Cd<sub>2</sub>CaP<sub>2</sub> (P-3m1), -2% equibiaxial strain in (0001) by LDA -> energy difference ΔE with respect to the unstrained lattice 8.879 meV per atom, mean in-plane stress σ<sub>∥</sub> (positive = tensile) -3.468 GPa
Si-III, +3.6% [001] uniaxial strain by HSE06 -> energy difference ΔE with respect to the unstrained lattice 12.98 meV per atom, uniaxial tensile stress (negative in compression) 6.460 GPa
Ge<sub>6</sub>S<sub>3</sub>Se<sub>2</sub>Te (Cm), +2.4% (001) biaxial strain, out-of-plane dimension fixed by PET-OMAD-S (machine-learned potential) -> energy difference ΔE with respect to the unstrained lattice 8.944 meV per atom, mean in-plane stress σ<sub>∥</sub> (positive = tensile) 2.588 GPa
C<sub>7</sub>H<sub>11</sub>NO<sub>5</sub> (P-1), -1% [010] uniaxial strain by rVV10 -> energy difference ΔE with respect to the unstrained lattice 0.045 meV per atom, uniaxial tensile stress (negative in compression) -0.170 GPa
Lu2Pt2O7 (Fd-3m), -1.2% biaxial strain in the (111) plane by PET-OMAD-S (machine-learned potential) -> energy difference ΔE with respect to the unstrained lattice 3.643 meV per atom, mean in-plane stress σ<sub>∥</sub> (positive = tensile) -4.452 GPa
NaLaTi2O6 (P4/mmm), +2% biaxial strain in the (100) plane, other dimensions held by r2SCAN -> energy difference ΔE with respect to the unstrained lattice 12.44 meV per atom, mean in-plane stress σ<sub>∥</sub> (positive = tensile) 8.526 GPa
TlNiAlF6 (P312), +1.2% biaxial strain in the (0001) plane by MACE-MPA-0 (machine-learned potential) -> energy difference ΔE with respect to the unstrained lattice 1.619 meV per atom, mean in-plane stress σ<sub>∥</sub> (positive = tensile) 1.327 GPa
Ga<sub>3</sub>InTi<sub>2</sub>Dy (Fmm2), +5.4% [001]/[010] shear strain by PBEsol (remark: doubtful: the cells may be in different spin or electronic states, so their differences needn't come from the stated change) -> energy difference ΔE with respect to the unstrained lattice 4.681 meV per atom
NiPt<sub>4</sub>Fe<sub>5</sub> (P4/mmm), -0.75% [001] uniaxial strain by PET-OMat-S (machine-learned potential) -> energy difference ΔE with respect to the unstrained lattice 0.414 meV per atom, uniaxial tensile stress (negative in compression) -1.413 GPa
ZrCu (Cm), uniaxially strained by -4.5% along [001], zero transverse strain by SevenNet-l3i5 (machine-learned potential) -> energy difference ΔE with respect to the unstrained lattice 16.75 meV per atom, uniaxial tensile stress (negative in compression) -7.166 GPa
C<sub>4</sub>H<sub>6</sub>N<sub>4</sub>O<sub>3</sub>Se<sub>2</sub> (P-1), -1.6% equibiaxial strain in (100) by rVV10 -> energy difference ΔE with respect to the unstrained lattice 0.473 meV per atom, mean in-plane stress σ<sub>∥</sub> (positive = tensile) -0.412 GPa
Ni<sub>7</sub>Mo (P-6m2), +0.5% equibiaxial strain in (0001) by EAM (force field) -> energy difference ΔE with respect to the unstrained lattice 0.655 meV per atom, mean in-plane stress σ<sub>∥</sub> (positive = tensile) 1.794 GPa